First-principles data

Formula	Case	Method	Remark	Result
clean Mo(110)	reaction Mo(CO)6 → Mo(CO)5* + CO* at a full inhibitor layer of butanoic acid (bound by nPrCOOH → C4H7O* + O* + ½ H2; 3.9 per nm²), supercell area of 1.54 nm²	r2SCAN+rVV10	an unconfirmed saddle; the inhibitors move aside, over an unknown barrier	shorter forming-or-breaking Mo-C distance at the TS 2.28 angstrom; longer forming-or-breaking Mo-C distance at the TS 2.78 angstrom
clean W(110)	reaction Mo(CO)6 → Mo(CO)5* + CO* at a full inhibitor layer of bis(dimethylamino)dimethylsilane (bound by SiMe2(NMe2)2 → SiC4H12N* + C2H6N*; 1.3 per nm²), less one molecule per cell,, supercell area of 1.48 nm²	r2SCAN+rVV10	an unconfirmed saddle	reacting Mo-C distance at the transition state 2.51 angstrom; reacting Mo-W distance at the transition state 2.89 angstrom; reacting C-W distance at the transition state 2.75 angstrom